Simulation summary

LAK on r2SCAN geometries gives an H atom (neighbours Ga at 1.63 Å (which has 3 O), Zn at 1.76 Å (4 O); nearest O at 2.48 and 2.71 Å) at an O vacancy holding one H (charge +1; as H on metal; the missing O was bonded to 1 Ga and 2 Zn; nearest metals Zn at 2.1 Å, Ga at 2.2 Å, Zn at 2.5 Å, Zn at 3.3 Å and Ga at 3.8 Å) in low-density amorphous structure of InGaZnO4 at 5.53 grams per cubic centimetre (remark: such values missed their lab check, which had only other elements; a learned potential made the glass; includes a lasting rearrangement of the glass) a quadrupolar coupling C_Q(²H) of 0.080 MHz and a η (EFG) of 0.26.